* tetragonal V$_{3}$B$_{2}$ (P4/mbm), Er$_{V}$ center (12-fold site), substitution level 1/18: PBEsol substitution energy 4.22 eV
* RbCdSbBr3Cl3 (P1): r2SCAN formation energy -1.32 eV/atom
* rhombohedral Sc$_{2}$SnN (11$\bar{2}$0) (R$\bar{3}$m), thickness t = 9.8 Å: optB88-vdW work function 3.25 eV
* hexagonal Hf$_{3}$Ti$_{3}$Ge$_{2}$Si (10$\bar{1}$0) (P$\bar{6}$2m), thickness t = 6.0 Å: r2SCAN mean distance to the nearest neighbour 2.625 Å, distance between the film's outermost nuclei 4.454 Å, shortest distance between two atoms 2.522 Å
* tetragonal La$_{2}$YSb$_{3}$O$_{8}$I$_{2}$ (I4mm): PBEsol energy of mixing from LaY2O4I and LaSb2O4I in the P4/mmm structure -22.00 meV/atom, hole mass (harmonic mean over directions) 0.894 m_e
* Ni6Ga8Al (R-3), Zn substituting for Ga (6-fold site), 1 in 16: LDA (remark: doubtful: it includes the strain energy of another functional's geometry) substitution energy 0.38 eV
* Pt3SeTe5 (P31m): PBEsol lowest optical phonon at the zone centre (negative if imaginary) 81.01 cm⁻¹
* orthorhombic Ti$_{2}$Pd$_{2}$InSb (Fdd2), neutral V$_{Ti}$ center, relative to the pure elements, supercell of 24 atoms: N12 (remark: doubtful: it includes the strain energy of another functional's geometry) formation energy 2.69 eV
* orthorhombic AgCu$_{2}$AuSn$_{2}$ (010) (Cmcm), thickness t = 6.3 Å: HSE06 work function 4.13 eV
* cubic Rb$_{2}$LiInF$_{6}$ (Fm$\bar{3}$m), Ca$_{Rb}$ center, substitution level 1/8: r²SCAN+D3(BJ) substitution energy 0.15 eV
* monoclinic AlInO$_{3}$ (C2/m): r2SCAN density 5.335 g/cm³, mean distance to the nearest neighbour 1.837 Å, lattice constant a 12.85 Å, lattice constant b 3.165 Å, lattice constant c 5.924 Å, β of the conventional cell 101.2 °
* orthorhombic TlTaSe$_{3}$ (001) (Pnma), thickness t = 22.1 Å: PET-OMAD-S (machine-learned potential) surface energy 0.11 J/m2
* Ca6Mg2N (Fm-3m), neutral N vacancy, 36-atom cell: HSEsol density of states within about 0.4 eV of the Fermi level 0.665 states/eV per atom
* tetragonal Ti$_{2}$Pt$_{2}$NiCuAl$_{2}$ (P$\bar{4}$m2): r2SCAN density of states within about 0.4 eV of the Fermi level 0.572 states/eV per atom
* orthorhombic Cu$_{2}$ZnSiS$_{4}$, Fe$_{Cu}$ center, substitution level 1/8: BEEF-vdW (remark: doubtful: it includes the strain energy of another functional's geometry) substitution energy 0.89 eV
* monoclinic Ca$_{2}$ZnGa$_{6}$ (110) (C2/m), thickness t = 15.1 Å: r2SCAN mean distance to the nearest neighbour 2.698 Å, distance between the film's outermost nuclei 14.35 Å, shortest distance between two atoms 2.532 Å
* Mg5PbNb2Ir8 (Fmm2), close pair: r²SCAN+SOC (remark: doubtful: it includes the strain energy of another functional's geometry) interaction energy of the pair (negative for attraction) 0.783 eV
* TaRuRh2 (Cmcm): SOGGA formation energy -0.45 eV/atom
* monoclinic Sn$_{11}$Si (C2): r2SCAN volume 30.0 Å³/atom
* SbBO$_{3}$, P$_{Sb}$ center in a sheet, substitution level 1/6: HSE06 substitution energy -0.53 eV
* rhombohedral CdBiO$_{3}$ (R3): r2SCAN lattice constant a 5.816 Å, lattice constant c 14.76 Å, density 8.513 g/cm³, mean distance to the nearest neighbour 2.174 Å, mean distance from Bi to its 6 nearest neighbours 2.248 Å
* Bi2O2BrI (P4mm), sheet, 1 layer: r²SCAN+D3(BJ) cleavage energy 0.29 J/m2
* monoclinic NiCu$_{6}$ (001) (C2/m), thickness t = 15.0 Å: PBEsol surface energy 1.93 J/m2
* tetragonal YbNi$_{4}$P$_{2}$ (001) (P4$_{2}$/mnm), thickness t = 3.5 Å: r²SCAN+rVV10 (remark: doubtful: it includes the strain energy of another functional's geometry) surface energy 2.08 J/m2